## diffusion of the Sc vacancy along the coincidence interface of Al3Sc(111) with Ti-terminated TiN(111), 1:4 coincidence cell, rotation angle 0°, TiN strained by -3.4% and -3.4%
PBEsol results
remark: the same calculation in r2SCAN missed its lab check; an idealized interface
segregation energy relative to the same defect in bulk Al$_{3}$Sc (negative = favourable): 0.07 eV

## diffusion of the interstitial C along the Σ5 (210)[001] symmetric tilt grain boundary in L12 Al3Sc
r2SCAN results
remark: not checked against measurements
segregation energy relative to the same defect in bulk Al$_{3}$Sc (negative = favourable): -0.39 eV